| Compound | Case | Functional | Remark | Result |
|---|---|---|---|---|
| substitutional N at the O site in a-InGaZnO with In:Ga:Zn = 3:1:1 | EF at CBM, vs. ½N2 and ½O2, original O-site coordination: 1 Ga (1.87 Å) + 3 In (2.18, 2.25, 2.30 Å) | HISS | a learned potential made the glass; not checked against measurements, and a related check on crystals missed; a single hole may be bound too weakly; one site in one model | formation energy in charge state 0 5.11 eV |
| polar Pca2₁ phase of HfO2 with 6.25 cat.% Sc and compensating vacancies on 1.56% of O sites | (001) film, 0% biaxial strain, one Hf30Sc2O63 SQS | DFT-LDA | not checked against measurements | a-axis lattice parameter 5.174 Å; unit-cell parameter b 4.977 Å; lattice constant c 5.009 Å |